1. Mg₃AgO₄ (space group Pm3̄m): r2SCAN magnetic moment per atom 0.00 μB per atom
2. Mg2Pd5Te (space group Pbam): r2SCAN magnetic moment per atom 0.00 μB per atom
3. ordered Mg₀.₂₅Cd₀.₇₅Te (space group P4̄3m): HSEsol magnetic moment per atom 0.00 μB per atom
4. Zr₅Tm (space group P6̄2m): r2SCAN (remark: 4f moments left out) magnetic moment per atom 0.00 μB per atom
5. GeSi2O6 (space group C2/c): PBEsol magnetic moment per atom 0.00 μB per atom
6. NaAsO2NH (space group R-3): r2SCAN magnetic moment per atom 0.00 μB per atom
7. LiCeCuTe4 (space group P4/nmm): r2SCAN+rVV10 (remark: the magnetic order is undecided) magnetic moment per atom 0.00 μB per atom
8. PdLa₂BaO₅ (space group P4/mbm): r2SCAN magnetic moment per atom 0.00 μB per atom
9. CaRhBi2 (space group P4/nmm): r2SCAN+rVV10 (remark: the magnetic order is undecided) magnetic moment per atom 0.09 μB per atom
10. Hf₆ZnN₃ (space group P2₁/m): r2SCAN+rVV10 magnetic moment per atom 0.00 μB per atom
11. Au₂AcNa (space group Fm3̄m): r2SCAN magnetic moment per atom 0.00 μB per atom
12. TaAlBr₈ (space group Cmcm): r2SCAN+rVV10 magnetic moment per atom 0.00 μB per atom